We ran r²SCAN+rVV10 with HSE06 band edges on Ni_i in 3R-MoS2 (R3m) (remark: a lower state may be missing; such peaks were too low in GaN) and found that its PL band maximum ħω_max for radiative capture of a CBM electron in charge state +1 is 1.23 eV.